In2SnTe (space group Pmma) was studied in r2SCAN meta-GGA, where its net magnetization equals 0.00 μ_B/atom. Mn2MoO4 (space group Fd-3m) was studied in r²SCAN+U, where its atomic volume equals 12.2 A^3/atom. CrHfNSe2 (space group P2_1/m) was studied in r²SCAN+rVV10, where its crystallographic density Dx equals 7.69 g cm⁻³, its formation energy with respect to competing phases equals 17 meV/atom, its E_coh per atom equals 5.50 eV atom⁻¹ and its DOS at the Fermi level equals 0.09 per eV per atom. YRhWO6 (space group P2_1/c) was studied in r²SCAN+rVV10, where its net magnetization equals 0.00 μ_B/atom. Within G₀W₀@HSE06 with spin-orbit coupling, CaSbAs2 (space group P-1) (start: HSE06) is found to have a classification margin from one-shot GW of 0.03 eV, an E_inv (G0W0, negative for inverted bands) of 0.03 eV and a lasting inversion energy from one-shot GW of 0.03 eV. MgZrSe3 (space group P63/mmc) was studied in r²SCAN+rVV10, where its atomic volume equals 26.8 A^3/atom. RaTl2GePo4 (space group P-42_1c) was studied in r2SCAN meta-GGA, where its atomic volume equals 38.7 A^3/atom. Hf3Te (space group C2/m) (spin polarization neglected) was studied in r2SCAN meta-GGA, where its ΔHf equals -0.26 eV atom⁻¹. Within r²SCAN+rVV10, ScNiAg3Bi3 (space group Pmm2) is found to have an atomic volume of 22.5 A^3/atom. Within r²SCAN+U, FeVO2(OH)2 (space group P2_1/m) is found to have a crystallographic density Dx of 4.10 g cm⁻³ and a formation energy with respect to competing phases of 2 meV/atom. Within r2SCAN meta-GGA, Ta3Pt4C (space group Pm) is found to have a ΔHf of -0.71 eV atom⁻¹. Within r²SCAN+rVV10, Ga3Te2 (space group P6_3/mmc) is found to have an atomic volume of 27.6 A^3/atom. Within a learned potential, on a structure that the potential relaxed and DFT didn't, MnIrB (space group Amm2) is found to have a volume after relaxation with a machine-learning interatomic potential instead of DFT of 11.67 A^3/atom, a MLIP formation energy (MLIP-relaxed structure, no DFT relaxation) of -0.182 eV atom⁻¹ and a MLIP energy above competing phases (MLIP-relaxed structure, no DFT relaxation) of 168 meV/atom. Within G₀W₀@r²SCAN (with r²SCAN's spin-orbit coupling added), LiBaAs (space group P-6m2) is found to have a calculated direct bandgap Eg,dir (G0W0 with SOC) of 1.41 eV and a calculated Eg,dir − Eg (G0W0+SOC) of 0.00 eV. Within r²SCAN+rVV10, AgBi2GaO5 (space group P2_1) is found to have an atomic volume of 15.7 A^3/atom. Within HSE06 hybrid DFT, BaZrF6 (space group Fm-3m) is found to have a calculated electronic band gap of 9.16 eV. Fe5Pt3 (space group Cmmm) was studied in DFT (PBEsol), where its ΔHf equals -0.09 eV atom⁻¹. Sc2HfSi3O11 (space group Pn-3) (along: 1 0 0) was studied in r2SCAN meta-GGA, where its σ_ideal for tension along a cube edge equals 23.5 GPa and its elongation at peak tensile stress equals 20 %. Within r2SCAN meta-GGA, AgZnAlO3 (space group Cm) is found to have a ΔHf of -1.95 eV atom⁻¹. ZrCrAs (space group Pnma) was studied in r2SCAN meta-GGA, where its largest atomic magnetic moment equals 2.93 Bohr magnetons, its magnetisation μ0M equals 0.00 T, its magnitude of the spin polarization at the Fermi level equals 0.00 % and its energy of the lowest non-ferromagnetic order relative to the ferromagnetic state equals -194.1 meV per magnetic atom. Within r2SCAN meta-GGA, Mn5Te8 (space group F-43m) is found to have an atomic volume of 28.4 A^3/atom. Cu2Sn3SiN4 (space group P3) was studied in r²SCAN+rVV10, where its net magnetization equals 0.00 μ_B/atom. CuWF8 (space group P6_3/mmc) was studied in r²SCAN+rVV10 (remark: the magnetic order is undecided), where its largest atomic magnetic moment equals 0.62 Bohr magnetons, its magnetisation μ0M equals 0.00 T and its energy of the lowest non-ferromagnetic order relative to the ferromagnetic state equals 0.0 meV per magnetic atom. Within r²SCAN+rVV10, InAlNbSe5 (space group C2) is found to have an atomic volume of 26.3 A^3/atom.